GaAl₇ [R3̄m, No. 166]
functional: revPBE+D3(BJ)
density of states within about 0.4 eV of the Fermi level: 0.376 states/eV per atom